{"compound": "titanium molybdenum carbide Ti₂Mo₂C₃", "space_group": "R3̄m, No. 166", "method": "HSEsol", "electronic density of states near the Fermi level (within about 0.4 eV) [states/eV per atom]": 0.243}
{"compound": "Zr₂Hf₃C₄N", "space_group": "R3̄m, No. 166", "method": "r²SCAN+D3(BJ)-ATM+SOC", "electronic density of states near the Fermi level (within about 0.4 eV) [states/eV per atom]": 0.152}
{"compound": "Ba3NbFe2O9", "space_group": "P-3m1", "system": "Co substituting for Fe, 1 in 4", "method": "PBEsol", "electronic density of states near the Fermi level (within about 0.4 eV) [states/eV per atom]": 0.230, "spin polarization around the Fermi energy [%]": -71.20, "net spin magnetization integrated over the cell [μB]": 13, "maximum local spin moment [μB]": 3.341}
{"compound": "Ti3Sn", "space_group": "Pm-3m", "method": "r²SCAN+D3(BJ)-ATM", "electronic density of states near the Fermi level (within about 0.4 eV) [states/eV per atom]": 1.334}
{"compound": "intermetallic CuZnBi", "space_group": "F4̄3m, No. 216", "method": "PBEsol", "electronic density of states near the Fermi level (within about 0.4 eV) [states/eV per atom]": 0.326}
{"compound": "ZnCuPtY₃Mg₃", "space_group": "P3, No. 143", "method": "r²SCAN+SOC", "electronic density of states near the Fermi level (within about 0.4 eV) [states/eV per atom]": 0.722}
{"compound": "intermetallic MgMoRh₂", "space_group": "P4/mmm, No. 123", "system": "neutral Rh_Mo, 32-site supercell", "method": "PBEsol", "electronic density of states near the Fermi level (within about 0.4 eV) [states/eV per atom]": 0.648}
{"compound": "intermetallic ScZn₂Ga", "space_group": "P4/mmm, No. 123", "method": "r2SCAN", "electronic density of states near the Fermi level (within about 0.4 eV) [states/eV per atom]": 0.508}
{"compound": "Ca2Cu2AsSb", "space_group": "P-6m2", "system": "neutral As interstitial, 24-atom cell", "method": "PBEsol", "electronic density of states near the Fermi level (within about 0.4 eV) [states/eV per atom]": 0.270}
{"compound": "MgLa3In12", "space_group": "P4/mmm", "method": "PBEsol", "electronic density of states near the Fermi level (within about 0.4 eV) [states/eV per atom]": 0.454}
{"compound": "1T-TaS₂", "space_group": "P3̄m1, No. 164", "system": "vanadium substitutional on tantalum, 1-in-9 replacement", "method": "r²SCAN+D3(BJ)", "electronic density of states near the Fermi level (within about 0.4 eV) [states/eV per atom]": 0.380, "spin polarization around the Fermi energy [%]": -0.41, "net spin magnetization integrated over the cell [μB]": 2.156, "maximum local spin moment [μB]": 1.878}
{"compound": "intermetallic Pd₃Ag₇", "space_group": "P1̄, No. 2", "system": "Pt_Ag (site 3 of 4), 1-in-21 replacement", "method": "HISS", "electronic density of states near the Fermi level (within about 0.4 eV) [states/eV per atom]": 0.202}
{"compound": "intermetallic TiCoNi₆", "space_group": "P4/mmm, No. 123", "method": "r2SCAN", "electronic density of states near the Fermi level (within about 0.4 eV) [states/eV per atom]": 0.819, "spin polarization around the Fermi energy [%]": -67.50, "maximum local spin moment [μB]": 2.166}
{"compound": "ZnTi₄GeC₂", "space_group": "P6̄m2, No. 187", "system": "N_C, 1-in-8 replacement", "method": "HSE06", "electronic density of states near the Fermi level (within about 0.4 eV) [states/eV per atom]": 0.318}
{"compound": "intermetallic Sr₅Ga₂Bi", "space_group": "I4/mcm, No. 140", "system": "Sn_Ga (site 2 of 2), doped with 25% tin", "method": "LDA", "electronic density of states near the Fermi level (within about 0.4 eV) [states/eV per atom]": 0.731}
{"compound": "Ir5Ge7", "space_group": "I4mm", "system": "Fe substituting for Ir (5-fold site), 1 in 15", "method": "PBEsol", "electronic density of states near the Fermi level (within about 0.4 eV) [states/eV per atom]": 0.416}
{"compound": "pyrite-type RuO₂", "system": "Be_Ru, 1-in-8 replacement", "method": "r2SCAN", "electronic density of states near the Fermi level (within about 0.4 eV) [states/eV per atom]": 0.514}
{"compound": "Ni₅GeSi", "space_group": "P4/mmm, No. 123", "system": "neutral V_Ni (11-fold site), 28-site supercell", "method": "HSEsol", "electronic density of states near the Fermi level (within about 0.4 eV) [states/eV per atom]": 0.214}
{"compound": "intermetallic HfFePd₆", "space_group": "P6₃/mmc, No. 194", "system": "Au_Pd (site 2 of 2), 1-in-24 replacement", "method": "MS-B86bl", "electronic density of states near the Fermi level (within about 0.4 eV) [states/eV per atom]": 0.525, "spin polarization around the Fermi energy [%]": -24.51, "net spin magnetization integrated over the cell [μB]": 16.83, "maximum local spin moment [μB]": 3.539}
{"compound": "AsP", "space_group": "R-3m", "system": "Te substituting for P, 1 in 26", "method": "rVV10", "electronic density of states near the Fermi level (within about 0.4 eV) [states/eV per atom]": 0.228}
{"compound": "ordered Mg₁.₅Zn₁.₅La", "space_group": "R3m, No. 160", "system": "Ni_Zn (site 1 of 3), 1-in-12 replacement", "method": "HSE06", "electronic density of states near the Fermi level (within about 0.4 eV) [states/eV per atom]": 0.361}
{"compound": "nickel tin telluride NiSnTe₄", "space_group": "P2/m, No. 10", "method": "LDA", "electronic density of states near the Fermi level (within about 0.4 eV) [states/eV per atom]": 0.527}
{"compound": "HfTa3C4", "space_group": "Cmmm", "system": "neutral O interstitial, 32-atom cell", "method": "r²SCAN+D3(BJ)-ATM", "electronic density of states near the Fermi level (within about 0.4 eV) [states/eV per atom]": 0.258}
{"compound": "Mo₃VGe₅Si₃", "space_group": "Pm, No. 6", "system": "Sb_Ge (site 1 of 5), 1-in-10 replacement", "method": "r2SCAN", "electronic density of states near the Fermi level (within about 0.4 eV) [states/eV per atom]": 0.199}
{"compound": "ordered Ta₀.₂₅Nb₀.₇₅Co₃", "space_group": "Im3̄m, No. 229", "method": "r2SCAN", "electronic density of states near the Fermi level (within about 0.4 eV) [states/eV per atom]": 0.851, "TaCo₃–NbCo₃ mixing energy (Pm3̄m endmembers as reference) [meV/atom]": 0.158}
{"compound": "3R-LiTiS2", "space_group": "R-3m", "system": "Br substituting for S, 3.12% Br", "method": "HSE06", "remark": "doubtful: the cells may differ in a second way, such as a distortion that only some of them made, so their differences needn't come from the stated change", "electronic density of states near the Fermi level (within about 0.4 eV) [states/eV per atom]": 0.250}
{"compound": "ordered V₃Sn₀.₂₅Ge₀.₇₅", "space_group": "Pmmm, No. 47", "method": "PBEsol", "electronic density of states near the Fermi level (within about 0.4 eV) [states/eV per atom]": 1.231}
{"compound": "CdGeAsP", "space_group": "P1, No. 1", "method": "optB88-vdW", "electronic density of states near the Fermi level (within about 0.4 eV) [states/eV per atom]": 0.268}
{"compound": "intermetallic V₂Pd", "space_group": "Fd3̄m, No. 227", "method": "LDA", "remark": "doubtful: the average over energy may be far from the value at the Fermi level itself, and can even change the other way", "electronic density of states near the Fermi level (within about 0.4 eV) [states/eV per atom]": 0.970}
{"compound": "anti-CdI2-type Ta₂C", "method": "HSE06", "electronic density of states near the Fermi level (within about 0.4 eV) [states/eV per atom]": 0.207, "GH [GPa]": 149.7, "polycrystalline Young's modulus (Hill) [GPa]": 380.8, "second-order elastic constant C11 [GPa]": 504.0, "second-order elastic constant C12 [GPa]": 184.7, "second-order elastic constant C13 [GPa]": 146.2}
{"compound": "rhodium nickel germanide RhNi₃Ge₄", "space_group": "Pm, No. 6", "system": "neutral V_Rh, 32-site supercell", "method": "PBEsol", "electronic density of states near the Fermi level (within about 0.4 eV) [states/eV per atom]": 0.328}
{"compound": "Ag3In", "space_group": "C2/m", "system": "Pb substituting for In, 1 in 8", "method": "HSE06", "electronic density of states near the Fermi level (within about 0.4 eV) [states/eV per atom]": 0.271}